amorphous SiO2 with 4.1 OH per nm², C atom (in a molecule with no bond to the surface; bonded to 2 H and 2 C; one of 2 alike) of intact adsorbed tricarbonyl(1,3-cyclohexadiene)ruthenium, coverage 0.69 per nm²
functional: r2SCAN ΔSCF on r2SCAN+rVV10 geometries
remark: its lab check passed, but had no case like this; one small patch, and a learned potential made the glass; the surface is metastable, as it has a lower form
C 1s binding energy (referenced to the vacuum level of the adsorbate-free surface, calibrated to one measured line): 290.13 eV

HfO<sub>2</sub> (amorphous, 6.7 surface OH per nm²), C atom (bonded to 3 H and C) of intact adsorbed EtSH, 0.84 nm⁻² coverage
functional: PBEsol ΔSCF on r2SCAN+rVV10 geometries
remark: its lab check passed, but had no case like this; one small patch, and a learned potential made the glass
C 1s binding energy (referenced to the vacuum level of the adsorbate-free surface, calibrated to one measured line): 289.66 eV

bare AlN(10-10), C atom (in CH3O; bonded to 3 H and O) of reacted MeOH (split into CH3O (on Al) and H (on N)), coverage 1.08 per nm²
functional: r2SCAN ΔSCF on r2SCAN+rVV10 geometries
remark: its lab check passed, but had no case like this; other products may be lower
C 1s binding energy (referenced to the vacuum level of the adsorbate-free surface, calibrated to one measured line): 290.41 eV

OH/H-terminated Si(100)-(2×1) (one of each per dimer, all OH on the same side of the dimer row), C atom (in C5H2F6O2; bonded to 3 F and C; one of 2 alike) of reacted hexafluoroacetylacetone (enol) (inserted into a surface Si-Si bond), 0.85 nm⁻² coverage
functional: HSE06 ΔSCF on r2SCAN+rVV10 geometries
remark: its lab check passed, but had no case like this; other products may be lower; less sure, as electrons probably drifted into a level that the hole pulls down
C 1s binding energy (referenced to the vacuum level of the adsorbate-free surface, calibrated to one measured line): 296.60 eV

(0001) surface of β-Si<sub>3</sub>N<sub>4</sub> with NH<sub>2</sub> and NH coverages of 6.0 and 6.0 nm⁻², C atom (in C4H12NSi; bonded to 3 H and Si; one of 2 alike) of the adsorbed product of the step N-H* + SiMe2(NMe2)2 → N-SiMe2(NMe2)* + HNMe2, 0.67 nm⁻² coverage
functional: HSE06 ΔSCF on r2SCAN+rVV10 geometries
remark: its lab check passed, but had no case like this; the product may have lower forms
C 1s binding energy (referenced to the vacuum level of the adsorbate-free surface, calibrated to one measured line): 288.33 eV

hydroxylated anatase TiO2(001), with 4.7 terminal OH per nm², C atom (bonded to 3 H and C) of intact adsorbed EtSH, coverage 0.78 per nm²
functional: r2SCAN ΔSCF on r2SCAN+rVV10 geometries
remark: its lab check passed, but had no case like this; the real surface's full reconstruction is left out
C 1s binding energy (referenced to the vacuum level of the adsorbate-free surface, calibrated to one measured line): 290.34 eV

bare Co(0001) slab, C atom (in C7H10Pt; bonded to H, 2 C and Pt) of reacted Pt(MeCp)Me3 (split into C7H10Pt (on Co) and 2 × CH3 (on Co)), 1.19 nm⁻² coverage
functional: r2SCAN ΔSCF on r2SCAN+rVV10 geometries
remark: its lab check passed, but had no case like this; other products may be lower
binding energy of the C 1s photoemission line (zero at the Fermi level, calibrated using one measured line): 284.17 eV

bare MgO(100), C atom (bonded to 3 H and N; one of 2 alike) of intact adsorbed SiMe3(NMe2), coverage 0.71 per nm²
functional: HSE06 ΔSCF on r2SCAN+rVV10 geometries
remark: its lab check passed, but had no case like this
C 1s binding energy (referenced to the vacuum level of the adsorbate-free surface, calibrated to one measured line): 290.60 eV

bare α-Al2O3(0001), C atom (bonded to 3 H and C; 2.9 Å above the adsorbate-free surface's top heavy atom) of intact adsorbed AlEt3, coverage 0.73 per nm²
functional: PBEsol ΔSCF on r2SCAN+rVV10 geometries
remark: its lab check passed, but had no case like this; at best metastable, as a reacted form is lower
C 1s binding energy (referenced to the vacuum level of the adsorbate-free surface, calibrated to one measured line): 289.72 eV

bare amorphous InGaZnO4, C atom (in C2H6N; bonded to 3 H and N; one of 2 alike) of reacted Ti(NMe2)4 (split into C6H18N3Ti (on O and Zn) and C2H6N (on Ga)), coverage 0.86 per nm²
functional: r2SCAN ΔSCF on r2SCAN+rVV10 geometries
remark: its lab check passed, but had no case like this; one small patch, and a learned potential made the glass; other products may be lower
C 1s binding energy (referenced to the vacuum level of the adsorbate-free surface, calibrated to one measured line): 291.07 eV

bare Al(111) slab, C atom (bonded to 3 H and C) of intact adsorbed EtOH, 0.91 nm⁻² coverage
functional: PBEsol ΔSCF on r2SCAN+rVV10 geometries
remark: its lab check passed, but had no case like this; the hole is probably overscreened in this small cell
binding energy of the C 1s photoemission line (zero at the Fermi level, calibrated using one measured line): 285.98 eV

bare Cu(111) slab, C atom (bonded to 3 H and S) of intact adsorbed MeSH, 1.14 nm⁻² coverage
functional: PBEsol ΔSCF on r2SCAN+rVV10 geometries
remark: its lab check passed, but had no case like this
binding energy of the C 1s photoemission line (zero at the Fermi level, calibrated using one measured line): 285.26 eV

bare RuAl(110), C atom (bonded to 3 H and Al) of intact adsorbed AlMeCl2, coverage 1.00 per nm²
functional: RPBE ΔSCF on r2SCAN+rVV10 geometries
remark: its lab check passed, but had no case like this; at best metastable, as a reacted form is lower
binding energy of the C 1s photoemission line (zero at the Fermi level, calibrated using one measured line): 283.05 eV

hydroxylated monoclinic ZrO2(-111), with 4.5 bridging OH per nm², C atom (in C6H6N; bonded to H and 2 C; one of 4 alike) of the adsorbed product of the step OH* + aniline → NHPh* + H2O, coverage 0.75 per nm²
functional: HSE06 ΔSCF on r2SCAN+rVV10 geometries
remark: its lab check passed, but had no case like this; the product may have lower forms
C 1s binding energy (referenced to the vacuum level of the adsorbate-free surface, calibrated to one measured line): 288.82 eV

bare Ge(100) p(2×2) surface with tilted dimers, C atom (bonded to O and 2 C, and to Ge of the surface) of intact adsorbed acetylacetone (enol), 0.78 nm⁻² coverage
functional: r2SCAN ΔSCF on r2SCAN+rVV10 geometries
C 1s binding energy (referenced to the vacuum level of the adsorbate-free surface, calibrated to one measured line): 290.29 eV

bare W(110) slab, C atom (in CH3Ga; bonded to 3 H and Ga) of reacted GaMe3 (split into CH3Ga (on W) and 2 × CH3 (on W)), 0.88 nm⁻² coverage
functional: RPBE ΔSCF on r2SCAN+rVV10 geometries
remark: its lab check passed, but had no case like this; other products may be lower
binding energy of the C 1s photoemission line (zero at the Fermi level, calibrated using one measured line): 283.71 eV

bare Ru(0001) slab, C atom (in C2H5N; bonded to 3 H and N) of the adsorbed product of the step NMe2* → MeN=CH2* + H* (earlier: NMe2 is adsorbed alone), 0.99 nm⁻² coverage
functional: PBEsol ΔSCF on r2SCAN+rVV10 geometries
remark: its lab check passed, but had no case like this; the product may have lower forms
binding energy of the C 1s photoemission line (zero at the Fermi level, calibrated using one measured line): 284.91 eV

gaseous tris(acetylacetonato)cobalt (Co(acac)3), C atom (bonded to 3 H and C; one of 6 alike), isolated molecule
functional: RPBE ΔSCF on r2SCAN+rVV10 geometries
C 1s binding energy (referenced to the vacuum level, calibrated to one measured line): 290.26 eV
C 1s core-level shift with respect to C bound to 4 H atoms in gaseous CH<sub>4</sub>: -0.58 eV

gaseous bis(tert-butylimido)bis(dimethylamido)tungsten (W(NtBu)2(NMe2)2), C atom (bonded to 3 H and N; one of 4 alike), gas phase, single molecule
functional: HSE06 ΔSCF on r2SCAN+rVV10 geometries
remark: its lab check passed, but lacked some of these elements
C 1s binding energy (referenced to the vacuum level, calibrated to one measured line): 290.88 eV
C 1s core-level shift with respect to C bound to 4 H atoms in gaseous CH<sub>4</sub>: 0.04 eV

clean C54 TiSi<sub>2</sub>(001) surface, C atom (bonded to H and 2 C; 3.3 Å above the adsorbate-free surface's top heavy atom) of intact adsorbed pyridine, 0.64 nm⁻² coverage
functional: PBEsol ΔSCF on r2SCAN+rVV10 geometries
remark: its lab check passed, but had no case like this; the thin slab distorts; the surface is metastable, as it has a lower form
binding energy of the C 1s photoemission line (zero at the Fermi level, calibrated using one measured line): 284.36 eV

bare Rh(111) slab, C atom (in CO; bonded to O, and to 3 Rh of the surface; one of 2 alike) of reacted Mo(CO)6 (split into C4MoO4 (on Rh) and 2 × CO (on Rh)), 1.01 nm⁻² coverage
functional: r2SCAN ΔSCF on r2SCAN+rVV10 geometries
remark: its lab check passed, but had no case like this; other products may be lower
binding energy of the C 1s photoemission line (zero at the Fermi level, calibrated using one measured line): 285.22 eV

clean NiSi(010) (Pnma setting, b the shortest axis), C atom (bonded to 3 F and C) of intact adsorbed CF3COOH, 0.89 nm⁻² coverage
functional: r2SCAN ΔSCF on r2SCAN+rVV10 geometries
remark: its lab check passed, but had no case like this; the thin slab distorts; the surface is metastable, as it has a lower form; at best metastable, as a reacted form is lower
binding energy of the C 1s photoemission line (zero at the Fermi level, calibrated using one measured line): 291.76 eV

bare Mo(110), C atom (in C2H5; bonded to 2 H and C, and to 3 Mo of the surface) of reacted GaEt3 (split into C4H10Ga (on Mo) and C2H5 (on Mo)), coverage 0.89 per nm²
functional: RPBE ΔSCF on r2SCAN+rVV10 geometries
remark: its lab check passed, but had no case like this; other products may be lower
binding energy of the C 1s photoemission line (zero at the Fermi level, calibrated using one measured line): 284.64 eV

bare (100) face of TiN, C atom (bonded to H and 2 C, and to Ti of the surface) of intact adsorbed (benzene)(1,3-cyclohexadiene)ruthenium, 0.86 nm⁻² coverage
functional: r2SCAN ΔSCF on r2SCAN+rVV10 geometries
remark: its lab check passed, but had no case like this; partly dissociated, with a bond stretched by over 18%
binding energy of the C 1s photoemission line (zero at the Fermi level, calibrated using one measured line): 284.52 eV